Y₃Sc₂InN₆ (P2/m) by PBEsol -> polycrystalline longitudinal sound velocity 7.616 km s⁻¹, v_t (polycrystal) 4.546 km s⁻¹, Debye characteristic temperature from elastic data 636.0 K